1. B2NP (R3m, rhombohedral): revTPSS calculated energy gap between occupied and unoccupied states 0.016 eV
2. tetragonal germanium dioxide(1 0 0), 11.1 Å film: DFT-HSE06 IP 9.80 eV